{"compound": "kesterite-type Ag2ZnGeS4", "method": "r²SCAN", "hydrogenic donor ionization energy ED [meV]": 32.0, "aB* of a hydrogen-like donor [Å]": 24.5, "static dielectric constant for point-charge screening": 9.2}
{"compound": "ScGa3N4", "space_group": "Cm", "method": "r²SCAN", "hydrogenic donor ionization energy ED [meV]": 26.9, "aB* of a hydrogen-like donor [Å]": 24.3, "static dielectric constant for point-charge screening": 11.0}
{"compound": "BeSnP2", "space_group": "I-42d", "method": "r²SCAN", "hydrogenic donor ionization energy ED [meV]": 42.7, "aB* of a hydrogen-like donor [Å]": 13.7, "static dielectric constant for point-charge screening": 11.7}
{"compound": "monoclinic perovskite bismuth scandate", "method": "r²SCAN", "hydrogenic donor ionization energy ED [meV]": 9.4, "aB* of a hydrogen-like donor [Å]": 22.9, "static dielectric constant for point-charge screening": 33.9}
{"compound": "SrAu2SnS4", "space_group": "C2221", "method": "r²SCAN", "hydrogenic donor ionization energy ED [meV]": 27.1, "aB* of a hydrogen-like donor [Å]": 16.5, "static dielectric constant for point-charge screening": 16.8}
{"compound": "KSn3As3", "space_group": "Pnma", "method": "r2SCAN+rVV10", "hydrogenic donor ionization energy ED [meV]": 17.2, "aB* of a hydrogen-like donor [Å]": 26.2, "static dielectric constant for point-charge screening": 15.7}
{"compound": "BeGeAs2", "space_group": "I-42d", "method": "r2SCAN+rVV10", "hydrogenic donor ionization energy ED [meV]": 30.0, "aB* of a hydrogen-like donor [Å]": 19.7, "static dielectric constant for point-charge screening": 12.1}
{"compound": "stannite Cu2ZnGeS4", "space_group": "I-42m", "method": "r²SCAN", "hydrogenic donor ionization energy ED [meV]": 22.4, "aB* of a hydrogen-like donor [Å]": 30.6, "static dielectric constant for point-charge screening": 10.5}
{"compound": "BaCaSi", "space_group": "Pnma", "method": "r²SCAN", "hydrogenic donor ionization energy ED [meV]": 5.4, "aB* of a hydrogen-like donor [Å]": 44.4, "static dielectric constant for point-charge screening": 29.9}
{"compound": "LiDySe2", "space_group": "R-3m", "method": "r2SCAN+rVV10", "hydrogenic donor ionization energy ED [meV]": 26.6, "aB* of a hydrogen-like donor [Å]": 14.5, "static dielectric constant for point-charge screening": 18.0}
{"compound": "Ba4Nb2O9", "space_group": "P63/m", "method": "r²SCAN", "hydrogenic donor ionization energy ED [meV]": 110.1, "aB* of a hydrogen-like donor [Å]": 4.14, "static dielectric constant for point-charge screening": 17.6}
{"compound": "calcium indium sulfide (CaIn2S4)", "space_group": "Imma", "method": "r²SCAN", "hydrogenic donor ionization energy ED [meV]": 12.0, "aB* of a hydrogen-like donor [Å]": 42.9, "static dielectric constant for point-charge screening": 14.0}